DFT results

rhombohedral LaRbS2 (space group R-3m), (11-20) face, 6.4 Å slab
functional: r2SCAN+D4
electron affinity: 1.9 eV

CdHg2Zn2Se5 (space group R3m), (11-20) surface, 6.3 Å film
functional: PBEsol
electron affinity: 4.3 eV